Ta(CH3)(NH2)Cl2 adsorbed on the nitrogen-terminated (10-11) face of epsilon-phase TaN
functional: rev-vdW-DF2
remark: some starts fell apart, so it may be short-lived
shortest Ta–N bond length between adsorbate and surface: 2.04 Å
nearest-neighbor distance from adsorbate Ta to surface Ta: 2.89 Å
shortest C–Ta bond length between adsorbate and surface: 2.46 Å
shortest H–Ta bond length between adsorbate and surface: 2.11 Å
shortest Cl–Ta bond length between adsorbate and surface: 2.68 Å
shortest N–Ta bond length between adsorbate and surface: 2.20 Å